Simulation summary

| compound | symmetry | system | functional | spin–orbit-corrected G₀W₀(r²SCAN) bandgap [eV] | exchange splitting of the conduction band edge from G0W0 on top of r2SCAN including spin-orbit coupling [eV] | onset of unoccupied d states measured from the conduction band bottom (G0W0+SOC, r2SCAN starting point) [eV] |
|---|---|---|---|---|---|---|
| cubic CsFeO2 | - | start: r²SCAN | spin-polarised G0W0@r²SCAN (with r²SCAN+U's spin-orbit coupling added) | 4.23 | 0.00 | 0.00 |
| AlVO3 | R-3 | start: r²SCAN | spin-polarised G0W0@r²SCAN (with r²SCAN+U's spin-orbit coupling added) | 1.58 | 0.00 | 0.00 |